Task: estimate the HSE06-D3(BJ)//r2SCAN+rVV10 result for the etch step (*O)3SiF + MeOH(g) → (*O)2SiF(OCH3) + *OH (MeOH breaking the Si-O back bond) on amorphous SiO2 with 4.1 OH per nm² (at the Si that starts bonded to F at 1.58, O at 1.60, O at 1.61 and O at 1.63 Å, whose 1.63 Å bond breaks, 1.45 nm² cell) (remark: r2SCAN+rVV10 missed its lab check on barriers; one patch of a glass that a learned potential made; one site of one small amorphous model; the reference surface relaxed to a lower form; the surface is metastable, as it has a lower form).
Answer: reaction barrier measured from the adsorbed initial state 1.48 eV, ETS (relative to separated reactants) 0.87 eV and reverse activation barrier 1.98 eV